Simulation summary

Q: What does r2SCAN give for an undercoordinated Si atom with three O neighbours near the interface in model 2 of SiO<sub>2</sub> on Si(001) (2.6 Å into the amorphous SiO2 from interface 1, total charge 0, reaction: Si-H + H2O → Si-OH + H2) (remark: one path at one site in one model; not checked against measurements)?
A: The IS energy vs. isolated neutral passivated site + H<sub>2</sub>O(g) is -0.28 eV and the E(TS) w.r.t. isolated passivated site (q = 0) + gas-phase H<sub>2</sub>O is 1.52 eV.